Computed values

| crystal | symmetry | case | method | result | expt. |
|---|---|---|---|---|---|
| K₂LiBO₃ | C2, no. 5 | neutral Va_K (14-fold site), 28-atom simulation cell | hybrid DFT (HSE06) | theoretical maximum gap around the Fermi energy 4.978 eV; theoretical E_gap (HOMO-LUMO) 0.148 eV; net μ_spin per cell 1 μ_B; largest single-site spin moment (m_max) 0.172 μ_B | - |
| Zr2NiAl8 | P4/mmm | neutral Zr interstitial, 44-atom cell | optB88-vdW | average DOS within approximately ±0.4 eV of the Fermi level 0.387 states/eV per atom | - |
| rutile MgF₂ | P4₂/mnm, no. 136 | - | HISS | theoretical minimum vertical band gap 10.72 eV | band gap 12.2 eV |
| copper chromium sulfide CuCrS₂ | R3m, no. 160 | (112̄0) slab, 5.2-Å-thick slab | DFT (PBEsol) | electron work function 5.0 eV | - |